Simulation summary

With binary-encounter-Bethe (BEB) theory on G0W0 levels//ωB97X-D3(BJ), we obtain for gaseous V(NtBu)Cl3 (name: (tert-butylimido)trichlorovanadium) (remark: not checked against measurements) a total ionisation cross section σ_ion for 12 eV electrons of 0.397 Å², a total ionisation cross section σ_ion for 15 eV electrons of 3.33 Å², a total ionisation cross section σ_ion for 20 eV electrons of 9.55 Å², a total ionisation cross section σ_ion for 30 eV electrons of 18.2 Å², a total ionisation cross section σ_ion for 50 eV electrons of 25.2 Å² and a total ionisation cross section σ_ion for 70 eV electrons of 26.7 Å². With binary-encounter-Bethe (BEB) theory on G0W0 levels//ωB97X-D3(BJ), we obtain for gaseous ZrH3(SH) (name: trihydrido(sulfanyl)zirconium) (remark: not checked against measurements) a total ionisation cross section σ_ion for 12 eV electrons of 0.618 Å², a total ionisation cross section σ_ion for 15 eV electrons of 2.64 Å², a total ionisation cross section σ_ion for 20 eV electrons of 5.49 Å², a total ionisation cross section σ_ion for 30 eV electrons of 8.67 Å², a total ionisation cross section σ_ion for 50 eV electrons of 10.6 Å² and a total ionisation cross section σ_ion for 70 eV electrons of 10.7 Å². With binary-encounter-Bethe (BEB) theory on Hartree-Fock orbitals with an ωB97M-V threshold, we obtain for gaseous HfCl3(OCH2CF3) (name: trichloro(2,2,2-trifluoroethoxo)hafnium) (remark: not checked against measurements) a total ionisation cross section σ_ion for 12 eV electrons of 0.0637 Å² and a total ionisation cross section σ_ion for 15 eV electrons of 1.34 Å². Calculations on gaseous AlH2(vinyl) (name: dihydrido(vinyl)aluminium) with binary-encounter-Bethe (BEB) theory on G0W0 levels//ωB97X-D3(BJ) (remark: not checked against measurements) yield a total ionisation cross section σ_ion for 12 eV electrons of 0.440 Å², a total ionisation cross section σ_ion for 15 eV electrons of 1.75 Å², a total ionisation cross section σ_ion for 20 eV electrons of 4.10 Å², a total ionisation cross section σ_ion for 30 eV electrons of 7.12 Å², a total ionisation cross section σ_ion for 50 eV electrons of 9.13 Å² and a total ionisation cross section σ_ion for 70 eV electrons of 9.29 Å². Calculations on gaseous CHFClI (name: chlorofluoroiodomethane) with binary-encounter-Bethe (BEB) theory on G0W0 levels//ωB97X-D3(BJ) (remark: not checked against measurements) yield a total ionisation cross section σ_ion for 12 eV electrons of 0.642 Å², a total ionisation cross section σ_ion for 15 eV electrons of 2.23 Å², a total ionisation cross section σ_ion for 20 eV electrons of 4.77 Å², a total ionisation cross section σ_ion for 30 eV electrons of 8.31 Å², a total ionisation cross section σ_ion for 50 eV electrons of 11.1 Å² and a total ionisation cross section σ_ion for 70 eV electrons of 11.5 Å².